DFT results

According to AMSET without the carriers' screening of phonons (r²SCAN's bands fitted to HSE06's, with spin-orbit coupling), Al2Zn3Te6 (space group C2) (temperature: 900, bands: hse06, carriers: electrons, doping: 19) has a polar optical phonon (POP) fraction of intrinsic electron scattering at 900 K of 84 %, an intrinsic electron–polar-phonon scattering rate at 900 K of 118.3 per ps and a Seebeck coefficient calculated with AMSET at 900 K and an electron concentration of 10¹⁹ cm⁻³ of -456 uV/K. At the r²SCAN, from the optical spectrum level, Ti3GaN2 (space group P63/mmc) (wavelength: 633, thickness: 10) shows an intraband plasma frequency of 2.75 eV. At the perturbation theory (r²SCAN) level, LiSbTeO6 (space group P-31c) shows an electronic dielectric constant supplied to AMSET of 3.4. In the lab, As (yellow) shows a formation enthalpy of 15 kJ/mol (298 K, relative to grey As). According to r²SCAN, arsenic (space group R-3m) has an E_form of 0.00 eV per atom. At the HSE06 level, barium dititanate (space group C2) shows a high-frequency dielectric constant ε_∞ of 4.47, a lowest zone-center optical phonon frequency of 69 1/cm and a wavenumber of the highest vibrational mode at the Brillouin zone center with TO–LO splitting of 918 1/cm. According to r²SCAN+rVV10, BiCs5O (space group Immm) has a D_calc of 4.91 g cm⁻³, a signed distance to the hull of all other phases (positive above) of 7 meV per atom and a crystal binding energy relative to isolated atoms of 2.13 eV per atom. At the r²SCAN level, NbV2P (space group P42/n) shows an E_form of -0.69 eV per atom. According to r²SCAN+rVV10, the (10-14) HgNaF3 surface (space group R3c) has a surface energy σ of 0.52 J/m².